{"compound": "(NO2)H3F4", "space_group": "Cm", "method": "rev-vdW-DF2", "calculated direct band gap [eV]": 3.36}
{"compound": "CuTiS2", "space_group": "P63mc", "method": "PBEsol with the coupling to phonons", "Sommerfeld coefficient [mJ/(mol K²)]": 8.34}